Calculated properties

## cubic intermetallic CoW3 (Fm-3m, cubic)
EAM (force field) results
V/N: 15.2 Å³/atom